[harmonic transition-state theory on RPBE//rev-vdW-DF2] reaction Ni(Me-amd)2* → Ni(CH3NC(CH3)NCH2)(Me-amd)* + H* on Ni(111), Me-amd: N,N'-dimethylacetamidinate (remark: the reactant is unbound in this method, so this means little): log10 of the forward rate constant in s⁻¹ (200 °C) = 6.5, log10 of the forward rate constant in s⁻¹ (300 °C) = 7.7, log10 of the forward rate constant in s⁻¹ (400 °C) = 8.5
[RPBE ΔSCF on r2SCAN+rVV10 geometries] bare Pt(111), O atom (in C6H5CoO; bonded to C) of the adsorbed product of the step CoCp(CO)2 → Co(C5H5)(CO)* + CO*, coverage 0.94 per nm² (remark: not checked against measurements; not fully relaxed in its magnetic state; the product may have lower forms): core-level O 1s binding-energy shift (relative to O bonded to C in gaseous CoCp(CO)2, after adding the adsorbate-free surface's work function) = -2.27 eV
[r2SCAN meta-GGA] In2O3 in the amorphous phase, O atom (bonded to 4 In; 2.74 Å from the defect) at interstitial H (charge -1; as H on metal; nearest metals In at 1.9 Å, In at 2.7 Å, In at 2.9 Å, In at 3.1 Å and In at 3.2 Å) (remark: such values missed their lab check; a learned potential made the glass; usually not the lowest form at this charge): quadrupole coupling C_Q of ¹⁷O = -3.30 MHz, field-gradient asymmetry η = 0.27
[r2SCAN meta-GGA] amorphous indium zinc oxide with an atomic In:Zn ratio of 2:1, O atom (bonded to 3 In and 1 Zn at 1.99 to 2.33 Å), sample 7, generated by quenching, no defect introduced (remark: such values missed their lab check; a learned potential made the glass): quadrupole coupling C_Q of ¹⁷O = -2.92 MHz, field-gradient asymmetry η = 0.37